First-principles data

lanthanum monotelluride (LaTe) [P6̄m2] / DFT (r2SCAN) / volumetric mass density 6.33 g cm⁻³ / cohesive energy per atom 4.85 eV per atom / electronic DOS g(EF) 0.393 per eV per atom [observed: LaTe (cubic, Fm-3m): density 6.68 g/cm³ (theoretical density)]